DFT results

With GGA-PBEsol, we obtain for Mg₂HgSeTe₂ [I-4m2] (+1.2% biaxial strain in the (001) plane) a volume of 31.3 Å³/atom.
With PBE+D3(BJ), we obtain for ZrVS₄ [P-6m2] a density of 3.936 g/cm³, a mean distance to the nearest neighbour of 2.467 Å, a lattice constant a of 3.358 Å, a lattice constant c of 11.69 Å and a mean distance from the V site to its 6 nearest neighbours of 2.409 Å.
Calculations on Fe₂Co₂PdNi₃ [Pmm2] (+3% biaxial strain in the (001) plane) with GGA-PBEsol yield a volume of 11.4 Å³/atom.
With GGA-PBEsol, we obtain for Pb₃Ti₂SnO₉ [P4mm] (-0.75% biaxial strain in the (001) plane) a volume of 13.0 Å³/atom.
Calculations on InAlO₃ [R32] (+1% biaxial strain in the (0001) plane, other dimensions held) with revPBE+D3(BJ) yield an electron effective mass of 0.25 m_e.
With SevenNet-0 (machine-learned potential), we obtain for Ru₂CoNiSi₈ [R-3m] a bulk modulus of 149 GPa.
With PET-OMat-S (machine-learned potential), we obtain for GaAl₂P₃ [P-3m1] a volume of 16.6 Å³/atom.
Calculations on InGa₂P₃ [P3m1] (-1.2% biaxial strain in the (11-20) plane) with GGA-PBE yield a volume of 22.3 Å³/atom.
With GGA-PBE, we obtain for AuIn [Imma] a density of states within about 0.2 eV of the Fermi level of 0.272 states/eV per atom and a mean Fermi velocity of 10.47 10⁵ m/s.
Calculations on LaNi5In [P63/mmc] with GGA-PBE yield a volume of 15.1 Å³/atom.
With GGA-PBEsol, we obtain for BaHfNi₄Al₆ [P6/mmm] (+2.4% biaxial strain in the (0001) plane) a lattice constant a of 5.398 Å, a lattice constant c of 7.775 Å, a density of 6.030 g/cm³, a mean distance to the nearest neighbour of 2.572 Å, a shortest distance from Al to its first shell of neighbours of 2.444 Å and a longest distance from Al to its first shell of neighbours of 2.699 Å.
Calculations on In₂Ga₂N₃As [Pmm2] (+1.5% biaxial strain in the (100) plane) with GGA-PBEsol yield a calculated band gap of 0.00 eV.